With B3LYP-D4/C-PCM, we obtain for the intermediate of the Ga(OH)₂(H₂O)-NH₂ + H₃PO₄ reaction (GaN cluster model, Ga–N cleavage, in water) (3 further explicit waters, etchant at 1 mol/L, a path on which the metal first binds the new group; at this point: with the bond whole and a new group other than water on the metal) a Ga(central)–N(leaving) bond length of 1.985 Å.
With ωB97X-D3(BJ), we obtain for gaseous Ga(NMe3)⁺ (singlet, cation of: (trimethylamine)gallium) an internuclear separation R(Ga–N) of 2.161 Å.
Calculations on aqueous Ga(OH)2(H2O)-NHGa(OH)2(H2O) (before any attack on the bond shown by the dash, its lowest tautomer has a proton moved) with B3LYP-D4/C-PCM yield a Ga(central)–N(leaving) bond length of 1.963 Å.
With ωB97X-D3(BJ), we obtain for gaseous Ga(NHMe)3 (name: tris(methylamido)gallium) a Ga(center)–N(ligand) distance of 1.821 Å and a nitrogen–gallium–nitrogen angle of 120 deg.
Calculations on aqueous [Ga(OH)3-NH2]⁻ (initial state, bond at the dash not yet attacked) with B3LYP-D4/C-PCM (remark: continuum solvation is poor at so high a charge) yield a Ga(central)–N(leaving) bond length of 1.895 Å.
Calculations on the first transition state in the aqueous cleavage of the Ga-N bond of [Ga(OH)3-NH2]⁻ (a cluster model of GaN in an alkali) by HF with H3O⁺ (3 further explicit waters, etchant at 1 mol/L, its parts already together, a path on which the metal first binds the new group; at this point: Ga-F forms) with B3LYP-D4/C-PCM yield a Ga(central)–N(leaving) bond length of 2.016 Å, a magnitude of the unstable-mode frequency of 86 1/cm, a length of the forming Ga–F bond of 2.696 Å and an angle between the forming bond and the leaving-group bond of 172 deg.
Calculations on the second transition state in the aqueous cleavage of the Ga-N bond of GaCl2(H2O)-NH2 (a cluster model of GaN) by HBr (3 further explicit waters, etchant at 1 mol/L, its parts already together, a path on which the metal first binds the new group; at this point: Ga-N breaks and H transfer) with B3LYP-D4/C-PCM yield a Ga(central)–N(leaving) bond length of 2.840 Å and a magnitude of the unstable-mode frequency of 156 1/cm.
With B3LYP-D4/C-PCM, we obtain for the second intermediate in the aqueous cleavage of the Ga-N bond of Ga(OH)2(H2O)-NHGa(OH)2(H2O) (a cluster model of GaN) by HF2⁻ with NH4⁺ (3 further explicit waters, etchant at 1 mol/L, its parts already together, a path on which the metal first binds the new group; at this point: with the bond whole and a new group other than water on the metal) a Ga(central)–N(leaving) bond length of 1.983 Å.
Calculations on the first transition state in the aqueous cleavage of the Ga-N bond of [Ga(OH)3-NH2]⁻ (a cluster model of GaN in an alkali) by H3PO4 (3 further explicit waters, etchant at 1 mol/L, a path on which the metal first binds the new group; at this point: Ga-O forms) with B3LYP-D4/C-PCM yield a Ga(central)–N(leaving) bond length of 2.040 Å, a magnitude of the unstable-mode frequency of 77 1/cm, a length of the forming Ga–O bond of 2.680 Å and an angle between the forming bond and the leaving-group bond of 170 deg.
Calculations on the intermediate in the aqueous cleavage of the Ga-N bond of [Ga(OH)3-NH2]⁻ (a cluster model of GaN in an alkali) by HCl (3 further explicit waters, etchant at 1 mol/L, its parts already together, a path on which the metal first binds the new group; at this point: with the bond whole and a new group other than water on the metal) with B3LYP-D4/C-PCM yield a Ga(central)–N(leaving) bond length of 2.100 Å, an interatomic distance between Ga and Cl in the new bond of 2.513 Å and a new bond–leaving group bond angle of 178 deg.
With B3LYP-D4/C-PCM, we obtain for the second transition state in the aqueous cleavage of the Ga-N bond of Ga(OH)2(H2O)-NHGa(OH)2(H2O) (a cluster model of GaN) by H2SO4 (3 further explicit waters, etchant at 1 mol/L, its parts already together, a path on which the metal first binds the new group; at this point: Ga-N breaks) a Ga(central)–N(leaving) bond length of 3.109 Å and a magnitude of the unstable-mode frequency of 87 1/cm.
Calculations on TS1 for Ga–N cleavage by HBr in the GaN cluster model Ga(OH)₂(H₂O)-NH₂ in aqueous solution (3 further explicit waters, etchant at 1 mol/L, its parts already together, a path on which the metal first binds the new group; at this point: Ga-Br forms) with B3LYP-D4/C-PCM yield a Ga(central)–N(leaving) bond length of 2.030 Å, a magnitude of the unstable-mode frequency of 54 1/cm, a length of the forming Ga–Br bond of 3.043 Å and an angle between the forming bond and the leaving-group bond of 177 deg.
With PBE0-D3(BJ), we obtain for gaseous Ga(NEt2)3 a Ga-N internuclear separation (center-ligand) of 1.827 Å, a central Ga atomic charge from intrinsic atomic orbitals of 0.87 e and a Bader partial charge on the Ga centre of 1.65 e.
With B3LYP-D4/C-PCM, we obtain for TS1 for Ga–N cleavage by HCl in the GaN cluster model GaCl₂(H₂O)-NH₂ in aqueous solution (3 further explicit waters, etchant at 1 mol/L, its parts already together, a path on which the metal first binds the new group; at this point: Ga-Cl forms) a Ga(central)–N(leaving) bond length of 1.979 Å, a magnitude of the unstable-mode frequency of 92 1/cm, a length of the forming Ga–Cl bond of 2.836 Å and an angle between the forming bond and the leaving-group bond of 80 deg.
With B3LYP-D4/C-PCM, we obtain for the transition state in the aqueous cleavage of the Ga-N bond of Ga(OH)2(H2O)-NHGa(OH)2(H2O) (a cluster model of GaN) by water (helped by NH3) (3 further explicit waters, etchant at 1 mol/L, hydrolysis; at this point: Ga-N breaks) a Ga(central)–N(leaving) bond length of 2.877 Å and a magnitude of the unstable-mode frequency of 109 1/cm.
Calculations on gaseous [Ga(NMe2)]2 with PBE0-D3(BJ) yield a Ga-N internuclear separation (center-ligand) of 2.135 Å, a central Ga atomic charge from intrinsic atomic orbitals of 0.29 e, a Bader partial charge on the Ga centre of 0.61 e and a M–M distance, where M is the central atom of 3.218 Å.